When gaseous MoH(Si(OH)3)Cp2 is calculated with ωB97X-D3(BJ), the total dipole moment is 1.68 D.
When a Zr atom (bonded to 4 Cl, and to 2 F of the surface) of intact adsorbed ZrCl4 on amorphous HfO2 surface at a coverage of 6.7 F atoms per nm² (0.84 nm⁻² coverage) is calculated with r²SCAN ΔSCF on r²SCAN+rVV10 geometries (remark: its lab check passed, but had no case like this; one small patch, and a learned potential made the glass; the surface is metastable, as it has a lower form; its calibration, in a metal, may not carry over; a bond of the surface opens; less sure for a transition metal in a compound), the BE(Zr 3d5/2) relative to E_vac of the surface prior to adsorption (single-line experimental calibration) is 188.88 eV.
When the second TS in the Si-O bond-breaking reaction of the SiO2 model cluster Si(OH)F2-OSiH3 with OH⁻(aq) (6 further explicit waters, etchant at 1 mol/L, associative path; at this point: 3 H transfers) is calculated with ωB97M-V/SMD//B3LYP-D4, the bond order (Wiberg) of the Si–O linkage to the departing fragment is 0.68, the intrinsic atomic orbital (IAO) charge on the Si center is 1.96 e and the IAO charge on the leaving O is -1.03 e.
We ran PBEsol ΔSCF on HSE06 geometries on an N atom (bonded to 1 H at 1.01 Å and 2 Si at 1.69 to 1.73 Å; 3.2 Å from the defect's centre; 5.0 Å into the amorphous Si3N4 from the other interface) at an N vacancy (charge 0; spin moment 1 μB; 4.2 Å into the amorphous Si3N4 from the interface) in a stack of Si(111) with an overlayer of Si3N4 (remark: atoms' shifts narrowly missed their lab check; one small model of the interface; atoms move off their sites) and found that its N 1s binding-energy shift excluding final-state screening, vs. the same atom with no defect is -1.98 eV and its core-hole screening contribution to the N 1s shift with respect to the same atom in the absence of the defect is 0.09 eV.